Simulation summary

* rhombohedral YScN2 in R-3m, substitutional Te on the N site (Te_{N}): a hydrogen-like model (on r2SCAN's band mass) (remark: a hydrogen-like estimate) depth of the defect donor level from the conduction band edge (HSE06 hybrid functional) 0.00 eV, min(E_T − E_V, E_C − E_T) for the deepest defect level in HSE06 0.00 eV
* rhombohedral Sc3CrO6 in R-3: r2SCAN+U crystal density 4.14 g/cm3, ΔE vs. competing phases -7 meV atom⁻¹
* BeGeAs2 in I-42d: r2SCAN+rVV10 net magnetic moment μ 0.00 μ_B/atom
* monoclinic Ba8MgSn7O16 in Cm: r2SCANh formation enthalpy -2.24 eV atom⁻¹
* scheelite-type KReO4: r2SCAN+rVV10 bulk elastic modulus 30 GPa [experiment: bulk modulus 18 GPa]
* orthorhombic TaWS4 in Pmmn: r2SCAN+rVV10 crystal density 7.31 g/cm3, ΔE vs. competing phases 13 meV atom⁻¹, cohesive energy E_c 5.89 eV atom⁻¹, D(E_F) 0.34 per eV per atom
* Y4ZrN5 in C2/m: DFT-r2SCAN G-modulus 139 GPa, elastic modulus 334 GPa
* hexagonal Mg3Zr5C in P63/mcm: DFT-r2SCAN formation enthalpy -0.09 eV atom⁻¹
* tetragonal Sc2MgSi2 in P4/mbm: DFT-r2SCAN crystal density 3.04 g/cm3, ΔE vs. competing phases -11 meV atom⁻¹, cohesive energy E_c 4.53 eV atom⁻¹, D(E_F) 0.31 per eV per atom
* tetragonal Na2ZnCl2F2 in I4/mmm: DFT-HSE06 theoretical band gap 6.01 eV
* cubic TaMnIr2 in Fm-3m: DFT-r2SCAN spin polarization P of the electric current (P < 0 for minority spin) 47 %, minimum plasma energy ħω_p over all directions 4.74 eV, maximum directional plasma frequency ω_p,max 4.74 eV, resistivity–MFP product 13.3 10⁻¹⁶ Ω m², (ρλ)_min (best transport axis) 13.3 10⁻¹⁶ Ω m², resistivity × electron MFP, worst axis 13.3 10⁻¹⁶ Ω m²
* monoclinic Bi3WO7 in C2: r2SCAN+rVV10 theoretical band gap 0.45 eV
* KLuO2 in R-3m: r2SCAN+rVV10 formation enthalpy -3.08 eV atom⁻¹
* cubic CuIn5O8 in F-43m: r2SCAN+rVV10 (remark: the magnetic order is undecided) net magnetic moment μ 0.02 μ_B/atom
* orthorhombic InGaAl2O6 in Pna21, (010) facet: DFT-r2SCAN surface energy σ 1.60 J m⁻²
* lorandite (TlAsS2): r2SCAN+rVV10 net magnetic moment μ 0.00 μ_B/atom